{"formula": "N2 adsorbate on Rh(111)", "xc": "detailed balance with unit sticking on optB88-vdW//rev-vdW-DF2", "remark": "the same calculation in rev-vdW-DF2 missed its lab check on binding energies", "log10 k_des(200 °C) in s⁻¹": 9.2, "log10 k_des(300 °C) in s⁻¹": 10.2, "log10 k_des(400 °C) in s⁻¹": 10.9}
{"formula": "Al(CH3)3 adsorbate on Mo(110)", "xc": "detailed balance with unit sticking on r2SCAN+rVV10//rev-vdW-DF2", "remark": "the same calculation in rev-vdW-DF2 missed its lab check on binding energies; some starts fell apart, so it may be short-lived", "log10 k_des(200 °C) in s⁻¹": -3.8, "log10 k_des(300 °C) in s⁻¹": 0.2, "log10 k_des(400 °C) in s⁻¹": 3.0}
{"formula": "SiI2 on Si-terminated h-MoSi2(10-11)", "xc": "detailed balance with unit sticking on r2SCAN+rVV10//rev-vdW-DF2", "remark": "the same calculation in rev-vdW-DF2 missed its lab check on binding energies; the surface itself rearranges", "log10 k_des(200 °C) in s⁻¹": -13.7, "log10 k_des(300 °C) in s⁻¹": -8.3, "log10 k_des(400 °C) in s⁻¹": -4.6}
{"formula": "F(ads) on Ir(111)", "xc": "detailed balance with unit sticking on r2SCAN+rVV10//rev-vdW-DF2", "remark": "the same calculation in rev-vdW-DF2 missed its lab check on binding energies", "log10 k_des(200 °C) in s⁻¹": -22.6, "log10 k_des(300 °C) in s⁻¹": -16.2, "log10 k_des(400 °C) in s⁻¹": -11.7}
{"formula": "CH4 adsorbed on Al/Rh-terminated RhAl(110)", "xc": "detailed balance with unit sticking on rev-vdW-DF2", "remark": "this method missed its lab check on binding energies", "log10 k_des(200 °C) in s⁻¹": 11.4, "log10 k_des(300 °C) in s⁻¹": 11.4, "log10 k_des(400 °C) in s⁻¹": 11.4}
{"formula": "Si2H6 on the Si-terminated C49-TiSi2(021) surface (a < c < b)", "xc": "detailed balance with unit sticking on r2SCAN+rVV10//rev-vdW-DF2", "remark": "the same calculation in rev-vdW-DF2 missed its lab check on binding energies", "log10 k_des(200 °C) in s⁻¹": 12.7, "log10 k_des(300 °C) in s⁻¹": 13.2, "log10 k_des(400 °C) in s⁻¹": 13.5}
{"formula": "CO adsorbate on Ru(0001)", "xc": "detailed balance with unit sticking on rev-vdW-DF2", "remark": "this method missed its lab check on binding energies", "log10 k_des(200 °C) in s⁻¹": -5.3, "log10 k_des(300 °C) in s⁻¹": -1.7, "log10 k_des(400 °C) in s⁻¹": 0.8}
{"formula": "CH3CH(CH3)CH3 adsorbed on the Al/Co-terminated CoAl(110) surface", "xc": "detailed balance with unit sticking on optB88-vdW//rev-vdW-DF2", "remark": "the same calculation in rev-vdW-DF2 missed its lab check on binding energies", "log10 k_des(200 °C) in s⁻¹": 10.1, "log10 k_des(300 °C) in s⁻¹": 11.0, "log10 k_des(400 °C) in s⁻¹": 11.6}
{"formula": "Al(CH3)Br2* on Al-terminated Al3Ti(110)", "xc": "detailed balance with unit sticking on rev-vdW-DF2", "remark": "this method missed its lab check on binding energies", "log10 k_des(200 °C) in s⁻¹": -2.1, "log10 k_des(300 °C) in s⁻¹": 1.2, "log10 k_des(400 °C) in s⁻¹": 3.5}
{"formula": "TaCl3 adsorbed on Si-terminated TaSi2(10-12)", "xc": "detailed balance with unit sticking on r2SCAN+rVV10//rev-vdW-DF2", "remark": "the same calculation in rev-vdW-DF2 missed its lab check on binding energies; the surface itself rearranges", "log10 k_des(200 °C) in s⁻¹": -29.0, "log10 k_des(300 °C) in s⁻¹": -20.9, "log10 k_des(400 °C) in s⁻¹": -15.2}